{"formula": "Si0.5Ge0.5(100)-(2×1), with one H on each dimer atom, then modified (added O: 0.8 per nm²)", "case": "recoil ejection of SiH from the surface, kick along the outward normal to the group SiH as a whole, which has 1 Si-Si, 1 Si-Ge and 1 Si-O bonds to the surface and whose Si lies 1.38 Å below the highest atom, 1.22 nm² cell at 0 K, one trajectory after a recoil of 11.85 eV", "xc": "r2SCAN molecular dynamics", "peak force opposing SiH ejection [eV/Å]": 6.32, "SiH height relative to its initial position at maximum force [angstrom]": 1.00, "polar emission angle of SiH on clearing the surface [°]": 39, "in-plane COM kinetic energy of the outgoing SiH as it escapes the surface [eV]": 0.62, "rovibrational kinetic energy of SiH as it clears the surface [eV]": 0.48, "E_kin of the slab at the instant the ejected SiH clears the surface [eV]": 0.93}